First-principles data

At the HSE06 level, Bi2GeO8Te (P-1) shows a calculated band gap of 4.2 eV.
According to r2SCAN+rVV10, Pb3Sn (Pm-3m) has a calculated band gap of 0.0 eV.
According to HSE06, SrPtO3 (Cmcm) has a calculated band gap of 2.9 eV.
At the r²SCAN level, N14Sc9Ti4 (P-1) shows a calculated band gap of 0.0 eV.
At the HSE06 level, GeHfSe3 (Pnma) shows a calculated band gap of 1.3 eV.
According to HSE06, HgMg17Si9 (R3) has a calculated band gap of 0.5 eV.
At the HSE06 level, Al2Ga4O9 (P-3c1) shows a calculated band gap of 5.6 eV.
According to r²SCAN, Ca2P3Pd2Pt2 (I-4m2) has a calculated band gap of 0.0 eV.
At the HSE06 level, AcN (P6_3mc) shows a calculated band gap of 0.9 eV.
According to r²SCAN, GaNaTe2 (Pmc2_1) has a calculated band gap of 0.9 eV.
According to r2SCANh, Mo6N12Zn4Zr (P312) has a calculated band gap of 1.0 eV.
In experiments on MgO3Si (Pbca), the band gap is 8.8 eV (enstatite, 300 K, normal-incidence specular reflectance). At the HSE06 level, enstatite (MgO3Si) shows a calculated band gap of 6.8 eV.